Simulation summary

[mBEEF] gamma-dicalcium silicate (remark: doubtful: it includes the strain energy of another functional's geometry): E_form = -3.37 eV per atom [measured: formation enthalpy = -539 kcal/mol, or -3.339 eV/atom (γ, single crystal, 298 K)]
[PBEsol] Sc8TeSe3 [I4mm, tetragonal]: E_form = -0.97 eV per atom
[MS-B86bl] PdNi4In [P-6m2, hexagonal]: magnetization M = 0.24 μB/atom
[HSE06] NaCu2VS4 [P-42m, tetragonal], +2.4% [110] uniaxial strain, lateral dimensions fixed: computed min. direct gap = 2.205 eV, total energy per atom referenced to zero strain = 1.882 meV per atom, uniaxial tensile stress (negative in compression) = 1.213 GPa
[PET-MAD-S 1.6+D3(BJ) (machine-learned potential)] La2GeCl2 [R-3m, rhombohedral], +0.8% (0001) biaxial strain: cell volume per atom = 30.1 Å^3/atom
[DSH] Sr4SeTe3 [Cmmm, orthorhombic], -1.2% [100] uniaxial strain: computed bandgap = 2.94 eV
[HSE06+D3(BJ)] C12H9NOS2 [P21/c, monoclinic] (remark: doubtful: the cell isn't fully relaxed): electron band mass = 3.70 m_e
[r2SCAN] Mg4Bi2N [I4/mmm]: E_form = -0.49 eV per atom
[LDA (VWN)] Ni3Ag2Al [C2/m, monoclinic]: density of states within about 0.2 eV of the Fermi energy = 0.500 states/eV per atom
[MACE-MPA-0 (machine-learned potential)] Ce2Rh3Al [R-3m, rhombohedral]: elastic stiffness coefficient c44 = 23.12 GPa, Poisson's ratio from the Hill-averaged bulk and shear moduli = 0.354
[PBEsol+DMFT] FeNi5 [Cmmm, orthorhombic], +1.5% [001] uniaxial strain: maximum PM-phase persistent d-shell moment = 2.500 Bohr magnetons, largest unscreened (instantaneous) d-shell local moment = 2.733 Bohr magnetons
[HISS+SOC] Cd3ZnS2Te2 [R3m, rhombohedral]: computed min. direct gap = 0.993 eV, hole effective mass m_h* harmonically averaged over directions = 0.287 m_e
[LDA] Co3Ge [Pm-3m, cubic] (remark: doubtful): cell volume per atom = 10.5 Å^3/atom
[HSE06] Mo3Co3Ru2 [Pmm2]: spin polarization near the Fermi level = -2.33 %, highest spin moment of any atom = 2.228 Bohr magnetons
[LDA] TaAu5 [P4/mmm, tetragonal], +1.5% [100] uniaxial strain, lateral dimensions fixed: density of states within about 0.2 eV of the Fermi energy = 0.466 states/eV per atom, total energy per atom referenced to zero strain = 3.586 meV per atom, uniaxial tensile stress (negative in compression) = 4.261 GPa
[LAK] MgRuNi2C [P4/mmm, tetragonal]: computed bandgap = 0.00 eV
[rSCAN] Nb2MoRu4Ag [P4/mmm, tetragonal]: density of states within about 0.2 eV of the Fermi energy = 0.782 states/eV per atom
[LDA (VWN)] Hf2VWC4 [C2/m, monoclinic]: density of states within about 0.2 eV of the Fermi energy = 0.374 states/eV per atom
[PBEsol] Ge2SeTe, sheet, uniaxially strained by +3% along a shortest lattice vector, transverse dimensions unchanged: computed min. direct gap = 0.850 eV
[PET-OMat-S (machine-learned potential)] Mn2CoSi [F-43m, cubic] (remark: doubtful: the cell is unstable against strain in DFT): longitudinal sound speed in the polycrystalline material = 7.051 km s⁻¹, v_t (polycrystal) = 3.960 km s⁻¹, elastic-constant Debye temperature T_D = 587.3 K
[PBEsol] RuPd3Ge2Si2 [P4mm, tetragonal], +0.75% (001) biaxial strain: perpendicular strain ε_⊥ along the (001) normal = -0.685 %
[r2SCAN+D3(BJ)] zirconium trisulfide (ZrS3) [Cmcm, orthorhombic], +1.5% [001] uniaxial strain, lateral dimensions fixed: computed min. direct gap = 1.348 eV [measured: unstrained ZrS3 (ZrSe3 type, P21/m): smallest direct gap = 2.57 eV (single crystal, E perpendicular to b, optical absorption)]
[PBEsol] CaIn2Te4 [I422, tetragonal], ε_biax = -4.5% in the (001) plane, all other strains zero: hole effective mass m_h* harmonically averaged over directions = 0.367 m_e, total energy per atom referenced to zero strain = 32.12 meV per atom, avg. in-plane stress (+ = tension) = -3.787 GPa
[r2SCAN] Al4B2As5Sb [P3m1, trigonal], keeping the Ga4B2As5Sb lattice: elastic stiffness coefficient c44 = 40.94 GPa, Poisson's ratio from the Hill-averaged bulk and shear moduli = 0.266, longitudinal sound speed in the polycrystalline material = 5.843 km s⁻¹, v_t (polycrystal) = 3.298 km s⁻¹, elastic-constant Debye temperature T_D = 398.1 K
[r2SCAN+D3(BJ)] Sn2TeS6 [P-31m, trigonal]: a-axis length = 6.420 Å, lattice parameter c = 5.963 Å, volumetric mass density = 4.349 g/cc, average nearest-neighbor distance = 2.584 Å
[vdW-DF-C09] RbLiHfF6 [P312, trigonal]: electron band mass = 0.59 m_e
[PBEsol] Hf2CoIr2NiAl2 [P-4m2, tetragonal] (remark: without LO-TO splitting): top zone-centre optical mode = 311 cm^-1
[PET-OMat-S (machine-learned potential)] HfAgCuAl [F-43m, cubic]: cell volume per atom = 16.5 Å^3/atom
[HSE06] MnPt2Ni4 [C2/m, monoclinic]: density of states within about 0.2 eV of the Fermi energy = 0.320 states/eV per atom, spin polarization near the Fermi level = -30.31 %, highest spin moment of any atom = 4.149 Bohr magnetons
[N12] Ta3Al [P4/mmm]: cell volume per atom = 17.0 Å^3/atom
[PET-OMat-S (machine-learned potential)] Sc2Hf2Pd9Pt3 [Fmm2, orthorhombic]: cell volume per atom = 16.1 Å^3/atom
[LDA] SrSnTi2O6 [R3, rhombohedral], keeping the SrSnHf2O6 lattice (remark: doubtful): electron band mass = 3.56 m_e